DFT results

Ru(C2H4) adsorbed on Ru(10-15) was studied in rev-vdW-DF2, where its Bader net charge Q_ads equals -0.12 e, its ΔΦ_ads at an area of 1.35 nm² per adsorbate equals -0.32 eV and its highest harmonic vibrational frequency of the adsorbate equals 3082 cm^-1. W₂CoB₂ (Immm, No. 71) (r2SCAN structure, axes a < b < c) was studied in PBEsol + Boltzmann transport with a constant mean free path (remark: not checked against measurements), where its orbital magnetoresistance with the field perpendicular to the current (three-axis average, field × mean free path = 100 T nm) equals 1.2 %, its orbital magnetoresistance with the field perpendicular to the current (three-axis average, field × mean free path = 1000 T nm) equals 34 %, its longitudinal Lorentz-force magnetoresistance Δρ/ρ0 (three-axis mean, B × mean free path = 100 T nm) equals 0.44 % and its longitudinal Lorentz-force magnetoresistance Δρ/ρ0 (three-axis mean, B × mean free path = 1000 T nm) equals 13 %. An O atom (neighbours Ga at 1.88 Å (which has 4 O), Zn at 2.01 Å (4 O), Ga at 2.05 Å (6 O), Ga at 2.17 Å (4 O); 2.97 Å from the defect) at an O vacancy holding one H (charge 0; as H on metal; the missing O was bonded to 3 Ga and 1 Zn; nearest metals Ga at 1.6 Å, Ga at 1.9 Å, Ga at 2.3 Å, Zn at 2.7 Å and Ga at 3.4 Å) in a-GaZnO (Ga:Zn = 5:1) was studied in LAK on r2SCAN geometries (remark: a learned potential made the glass; this form is never the stable one in HSE06), where its integrated s spin density within the atom's PAW sphere equals 0.004 electrons and its α minus β p-electron population in the atom's PAW sphere equals 0.041 electrons. Within PBEsol on HSE06 geometries, an O vacancy (charge +2; 1.1 Å into the amorphous Al2O3 from the interface at the N face (000-1) of Al0.25Ga0.75N; nearest its centre are Al at 2.1 Å, Al at 2.5 Å and O at 2.5 Å) in a stack of Al₂O₃/Al₀.₂₅Ga₀.₇₅N(0001) stack (remark: atoms' shifts narrowly missed their lab check; one small model of the interface; the glass has partly ordered; includes a wider rearrangement of the stack) is found to have a mean initial-state Ga 2p core-electron binding energy shift (ΔCEBE) induced by the defect on 2 atoms lying 3.2 Å from its centre of 0.59 eV, an initial-state O 1s XPS shift produced by the defect at a single atomic site 3.4 Å from its center of 0.03 eV and an initial-state Al 2p XPS shift produced by the defect at a single atomic site 3.4 Å from its center of 1.08 eV. the molecular O₂ interstitial defect in amorphous InZnO (In/Zn = 5/1) (at a site beside a void where it rests at charge 0 as a triplet O2 molecule, with O bonded to In at 2.64 Å, and O bonded to In at 2.47 Å) was studied in HISS (remark: a learned potential made the glass; not checked against measurements, and a related check on crystals missed; one site in one model; includes a lasting rearrangement of the glass), where its effective correlation energy U equals 0.87 eV. ZrBe₂ (P6/mmm, No. 191) was studied in RPBE (remark: not checked against measurements; the lattice has imaginary phonons at 295 K in one or more functionals), where its (ρ₀λ)_a, constant mean free path equals 12.8 ×10⁻¹⁶ Ω m², its c-axis ρ₀λ figure of merit in the constant-mean-free-path approximation equals 6.89 ×10⁻¹⁶ Ω m² and its ρλ averaged over directions at constant λ equals 9.95 ×10⁻¹⁶ Ω m². Within HSE06 on r2SCAN geometries, an H atom (neighbours Ga at 1.72 Å (which has 5 O), Ga at 1.75 Å (4 O); nearest O at 2.35 and 2.43 Å) at interstitial H (charge -1; as H on metal; nearest metals Ga at 1.7 Å, Ga at 1.8 Å, Ga at 2.6 Å, Ga at 3.2 Å and Ga at 3.4 Å) in amorphous-phase Ga₂O₃ (remark: such values missed their lab check, which had only other elements; a learned potential made the glass; usually not the lowest form at this charge) is found to have a ²H quadrupole coupling constant C_Q of -0.045 MHz and a quadrupolar asymmetry parameter ηQ of 0.85. The reaction SiH2Cl2(g) → SiH2Cl* + Cl* (dissociative adsorption; the two halves go to facing atoms of two dimer rows) at whichever two nearby dimer atoms give the lowest path (bare Ge and bare Ge) on clean Si(001)-2×1 with its outermost two layers replaced by Ge (2.36 nm² cell) was studied in rev-vdW-DF2//r2SCAN+rVV10 (remark: not checked against measurements), where its precursor-state adsorption energy before reaction (negative = bound) equals -0.41 eV and its energy of the product relative to the separated reactants equals -0.90 eV. Within r2SCAN+rVV10, formerly bare TiN(100) after exchanging 5.6 N per nm² for F at 3 F per N (0.71 nm² cell) (remark: a rebuilt layer, which a real surface needn't reach) is found to have a number of severed backbonds in the slab cell of 4. Within RPBE//r2SCAN+rVV10, the reaction N-H* + GaMe3 → N-GaMe2* + CH4 (first ligand exchange) on NH₂/NH-terminated β-Si₃N₄(0001) (6.0 NH₂ nm⁻², 6.0 NH nm⁻²) (1.50 nm² cell) (remark: r2SCAN+rVV10 missed its lab check on barriers) is found to have an Ea from the adsorbed state of 1.37 eV, an energy of the transition state above the separated reactants of 1.28 eV and a reverse activation barrier measured from the adsorbed final state of 1.61 eV. Within LAK + Boltzmann transport with a constant mean free path, ScAlGe (Cmcm, No. 63) (r2SCAN structure, axes a < c < b) (remark: the same calculation in r2SCAN missed its lab check) is found to have a 1/(e·abs(mean RH)) at 295 K of 1.67 ×10²² cm⁻³ and a Hall mobility μH at 295 K per nanometer of mean free path of 1.92 cm²/Vs. Within r2SCAN, N on O's site in a stack of amorphous Al2O3 between TiN(001) electrodes (2.1 Å from the electrode's outer plane at interface 1, at a site bonded to 3 Al + 1 Ti, 8.6×10¹³ per cm²) (remark: one site in one model; includes a wider rearrangement of the stack; only its sign was checked against measurements) is found to have a ΔSBH for electrons (positive = increase in effective work function) of 0.18 eV.